1. HfRh6As4 (hafnium rhodium arsenide) in P-6m2: DFT (r2SCAN) distance between the nearest rhodium and arsenic atoms 2.36 Å, distance between the nearest hafnium and rhodium atoms 2.97 Å
2. Ag4CuSe4 (silver copper selenide) in P1: r²SCAN+rVV10 distance between the nearest copper and selenium atoms 2.38 Å, distance between the nearest silver and selenium atoms 2.51 Å
3. NaCm(SO4)2 in P-1: DFT (r2SCAN) distance between the nearest sulfur and oxygen atoms 1.47 Å, nearest-neighbour distance d(Cm–O) 2.38 Å, distance between the nearest sodium and oxygen atoms 2.38 Å
4. BaCu2Ge2 in I4/mmm: DFT (r2SCAN) distance between the nearest copper and germanium atoms 2.50 Å, distance between the nearest barium and germanium atoms 3.40 Å
5. Na4CuMo3O12 in P-1: DFT (r2SCAN) distance between the nearest molybdenum and oxygen atoms 1.75 Å, distance between the nearest copper and oxygen atoms 1.92 Å, distance between the nearest sodium and oxygen atoms 2.30 Å
6. La-Fe-Co compound La8FeCo2 in C2/m: DFT (r2SCAN) distance between the nearest lanthanum and cobalt atoms 2.39 Å, distance between the nearest lanthanum and iron atoms 2.63 Å
7. YAgSeS in P21: DFT (r2SCAN) distance between the nearest silver and sulfur atoms 2.62 Å, distance between the nearest silver and selenium atoms 2.68 Å, distance between the nearest yttrium and sulfur atoms 2.75 Å
8. SrHfPt2 in P4/mmm: DFT (r2SCAN) distance between the nearest hafnium and platinum atoms 2.80 Å, distance between the nearest strontium and platinum atoms 3.31 Å
9. Ca-Pd-Tl-Pb compound Ca3Pd3TlPb2 in Amm2: DFT (r2SCAN) distance between the nearest palladium and lead atoms 2.85 Å, distance between the nearest palladium and thallium atoms 2.90 Å, distance between the nearest calcium and palladium atoms 3.09 Å
10. Lu2MgWO6 (lutetium magnesium tungsten oxide) in P1: r²SCAN+U distance between the nearest magnesium and oxygen atoms 1.97 Å, distance between the nearest tungsten and oxygen atoms 1.99 Å, distance between the nearest lutetium and oxygen atoms 2.18 Å
11. C14H8F16I2N2 in P-1: r²SCAN+rVV10 distance between the nearest carbon and hydrogen atoms 1.09 Å, distance between the nearest carbon and nitrogen atoms 1.15 Å, distance between the nearest carbon and fluorine atoms 1.34 Å, distance between the nearest carbon and iodine atoms 2.17 Å
12. Sc-Rh-Cu compound ScRh2Cu in P4/mmm: DFT (r2SCAN) distance between the nearest rhodium and copper atoms 2.69 Å, distance between the nearest scandium and rhodium atoms 2.69 Å
13. Ni-Pt-Au compound NiPt2Au in P4/mmm: DFT (r2SCAN) distance between the nearest nickel and platinum atoms 2.58 Å, shortest Au–Au bond length 2.79 Å
14. SrCaAu2Sb2 (strontium calcium gold antimonide) in P-3m1: r²SCAN+rVV10 distance between the nearest gold and antimony atoms 2.70 Å, distance between the nearest calcium and gold atoms 3.29 Å, distance between the nearest strontium and antimony atoms 3.44 Å
15. Rb4AmF10 (rubidium americium fluoride) in C2/m: DFT (r2SCAN) shortest F–F bond length 2.00 Å, distance between the nearest americium and fluorine atoms 2.18 Å, distance between the nearest rubidium and fluorine atoms 2.73 Å
16. GaNb2Te4 in P21/c: r²SCAN+rVV10 distance between the nearest gallium and tellurium atoms 2.76 Å, distance between the nearest niobium and tellurium atoms 2.81 Å
17. AgIBr4 in C2/c: r²SCAN+rVV10 distance between the nearest silver and bromine atoms 2.69 Å, distance between the nearest iodine and bromine atoms 2.71 Å
18. KNa3TiO4 (potassium sodium titanium oxide) in P-1: DFT (r2SCAN) distance between the nearest titanium and oxygen atoms 1.82 Å, distance between the nearest sodium and oxygen atoms 2.21 Å, distance between the nearest potassium and oxygen atoms 2.83 Å
19. Zr11Ir4Zn9 in Cmmm: DFT (r2SCAN) distance between the nearest zirconium and iridium atoms 2.63 Å, shortest Zn–Zn bond length 2.77 Å, distance between the nearest iridium and zinc atoms 2.79 Å, distance between the nearest zirconium and zinc atoms 2.86 Å
20. KCeRhS3 (potassium cerium rhodium sulfide) in P21/m: r²SCAN+rVV10 distance between the nearest rhodium and sulfur atoms 2.34 Å, distance between the nearest cerium and sulfur atoms 2.72 Å, distance between the nearest potassium and sulfur atoms 3.20 Å
21. Ti3InN (titanium indium nitride) in Cmmm: DFT (r2SCAN) distance between the nearest titanium and nitrogen atoms 2.04 Å, distance between the nearest titanium and indium atoms 2.87 Å
22. Ra2Yb(BO3)2 in C2/m: DFT (r2SCAN) distance between the nearest boron and oxygen atoms 1.39 Å, distance between the nearest ytterbium and oxygen atoms 2.34 Å, distance between the nearest radium and oxygen atoms 2.84 Å
23. Pd-Pt-Cu compound Pd5PtCu2 in Pbam: DFT (r2SCAN) distance between the nearest palladium and copper atoms 2.71 Å, distance between the nearest palladium and platinum atoms 2.71 Å
24. Cs2KUF8 (cesium potassium uranium fluoride) in I-4m2: r²SCAN+U distance between the nearest uranium and fluorine atoms 2.20 Å, distance between the nearest potassium and fluorine atoms 2.85 Å, distance between the nearest cesium and fluorine atoms 2.92 Å
25. Sc4NS3 in Cmmm: DFT (r2SCAN) distance between the nearest scandium and nitrogen atoms 2.26 Å, distance between the nearest scandium and sulfur atoms 2.54 Å
26. Ba-Ir-Au compound Ba8IrAu2 in C2/m: DFT (r2SCAN) distance between the nearest barium and iridium atoms 3.04 Å, distance between the nearest barium and gold atoms 3.20 Å
27. Sc2SnC in P63/mmc: DFT (r2SCAN) distance between the nearest scandium and carbon atoms 2.29 Å, distance between the nearest scandium and tin atoms 3.16 Å
28. Cu2GaSeS2 in Cc: DFT (r2SCAN) distance between the nearest copper and sulfur atoms 2.24 Å, distance between the nearest gallium and sulfur atoms 2.28 Å, distance between the nearest copper and selenium atoms 2.37 Å
29. Ce5Ta2O12 in C2/m: r²SCAN+U distance between the nearest tantalum and oxygen atoms 1.96 Å, distance between the nearest cerium and oxygen atoms 2.40 Å
30. RbBaCrO4 (rubidium barium chromium oxide) in Pnma: r²SCAN+U distance between the nearest chromium and oxygen atoms 1.69 Å, distance between the nearest barium and oxygen atoms 2.72 Å, distance between the nearest rubidium and oxygen atoms 2.84 Å
31. Gd3InN (gadolinium indium nitride) in Pm-3m: DFT (r2SCAN) distance between the nearest gadolinium and nitrogen atoms 2.44 Å, distance between the nearest gadolinium and indium atoms 3.45 Å
32. Y-Co-Ga compound YCoGa5 in P4/mmm: DFT (r2SCAN) distance between the nearest cobalt and gallium atoms 2.45 Å, distance between the nearest yttrium and gallium atoms 2.96 Å